DFT results

Formula  Symmetry  System  Functional  Surface energy [J/m²]
Sr2CuGe2  C2/m  (010) surface, 8.7 Å film  PBEsol  0.9